{"compound": "rutile SnO2", "space_group": "P42/mnm", "system": "Al on Sn's site next to Sb on Sn's site, charge +1, spin 1/2, about C1 symmetry, nucleus: Sn with 6 O at 2.06 to 2.10 Å, 4.85 Å from the atom with the most spin", "method": "DD-PBE0 on HSE06 geometries", "remark": "the isotropic part lacks core polarization", "isotropic ¹¹⁹Sn hyperfine coupling constant A_iso [MHz]": 14.0, "A_dip(¹¹⁹Sn) (A∥ = A_iso + 2A_dip) [MHz]": -0.72}